Simulation summary

GdB2C2 (space group P4/mbm), (001) surface by r2SCAN → DFT-r2SCAN reaction barrier for H$_{2}$ dissociation starting from the free molecule and clean surface 0.18 eV, H$_{2}$ dissociation barrier relative to the adsorbed molecule at the r2SCAN level 0.33 eV, TS energy for H$_{2}$ bond scission calculated with the r2SCAN meta-GGA 0.18 eV, r2SCAN molecular adsorption energy of H$_{2}$ -0.15 eV, adsorption energy ΔE$_{ads}$ of H$_{2}$ dissociated into neighboring fragments, calculated with r2SCAN -0.35 eV
AlB (space group P-3m1), (0001) surface by r2SCAN → DFT-r2SCAN reaction barrier for H$_{2}$ dissociation starting from the free molecule and clean surface 1.09 eV, TS energy for H$_{2}$ bond scission calculated with the r2SCAN meta-GGA 1.09 eV, adsorption energy ΔE$_{ads}$ of H$_{2}$ dissociated into neighboring fragments, calculated with r2SCAN 0.44 eV
Mg2Si (space group Pnma), (100) surface by r2SCAN → DFT-r2SCAN reaction barrier for H$_{2}$ dissociation starting from the free molecule and clean surface 0.77 eV, adsorption energy ΔE$_{ads}$ of H$_{2}$ dissociated into neighboring fragments, calculated with r2SCAN 0.34 eV, TS energy for H$_{2}$ bond scission calculated with the r2SCAN meta-GGA 0.77 eV
TaSi$_{2}$ (tantalum disilicide) (space group I4/mmm), (101) face by r2SCAN (remark: on (101), nearest to Ta) → DFT-r2SCAN reaction barrier for H$_{2}$ dissociation starting from the free molecule and clean surface 0.08 eV, H$_{2}$ dissociation barrier relative to the adsorbed molecule at the r2SCAN level 0.07 eV, TS energy for H$_{2}$ bond scission calculated with the r2SCAN meta-GGA -0.39 eV
MgNi$_{3}$B$_{2}$ (10-10) (space group P6$_{2}$22) by the study of a molecule's splitting in DFT (r2SCAN, on a path from the gas that only a learned potential relaxed) (remark: on the MgNi side of (10−10)) → DFT-r2SCAN reaction barrier for H$_{2}$ dissociation starting from the free molecule and clean surface 0.00 eV
ThPb (100) (space group Fm-3m) by r2SCAN (remark: on (100), nearest to Pb) → DFT-r2SCAN reaction barrier for H$_{2}$ dissociation starting from the free molecule and clean surface 0.39 eV, H$_{2}$ dissociation barrier relative to the adsorbed molecule at the r2SCAN level 0.57 eV, TS energy for H$_{2}$ bond scission calculated with the r2SCAN meta-GGA 0.39 eV, adsorption energy ΔE$_{ads}$ of H$_{2}$ dissociated into neighboring fragments, calculated with r2SCAN 0.32 eV
GdAl (space group Cmcm), (010) surface by the study of a molecule's splitting in DFT (r2SCAN, on a path from the gas that only a learned potential relaxed) → DFT-r2SCAN reaction barrier for H$_{2}$ dissociation starting from the free molecule and clean surface 0.00 eV
NaCl-type thorium monophosphide (100) by r2SCAN → DFT-r2SCAN reaction barrier for H$_{2}$ dissociation starting from the free molecule and clean surface 1.05 eV, H$_{2}$ dissociation barrier relative to the adsorbed molecule at the r2SCAN level 1.19 eV, TS energy for H$_{2}$ bond scission calculated with the r2SCAN meta-GGA 1.05 eV, r2SCAN molecular adsorption energy of H$_{2}$ -0.14 eV, adsorption energy ΔE$_{ads}$ of H$_{2}$ dissociated into neighboring fragments, calculated with r2SCAN 0.74 eV